First-principles data

a mean-field microkinetic model on rev-vdW-DF2 (worse than guessing on published processes) gives thermal-mode ALD Mo on Mo(110) (precursor: MoO2Br2, co-reactant: H2O) (doses: 10 Pa for 2 s then 100 Pa for 10 s, with 5 s purges) (remark: this model missed its lab check; saturation is unsure, as dense layers rebuild the surface; no growth of Mo, with solid MoBr2 favoured; that may be false, as this functional puts deposition too far uphill) a net Mo deposition per ALD cycle at 100 °C of 0.00 atoms/nm².